Calculated properties

1. clean Co(0001), surface Co atom (bonded to 9 Co, and to Cl of the adsorbate; 0.1 Å above the adsorbate-free surface's top heavy atom) beside intact adsorbed SiMe3Cl, coverage 1.19 per nm²: RPBE ΔSCF on r2SCAN+rVV10 geometries (remark: its lab check passed, but had no case like this; at best metastable, as a reacted form is lower; about the mean of a spin-split line) Co 2p3/2 CLS relative to the substrate component -0.19 eV
2. bare CoSi2(111), ending in a Si-Co-Si trilayer, surface Co atom (bonded to H and 7 Si; 0.5 Å below the adsorbate-free surface's top heavy atom) beside reacted HI (split into I (on Co and Si) and H (on Co)), coverage 0.91 per nm²: PBEsol ΔSCF on r2SCAN+rVV10 geometries (remark: its lab check passed, but had no case like this; other products may be lower) Co 2p3/2 CLS relative to the substrate component -0.04 eV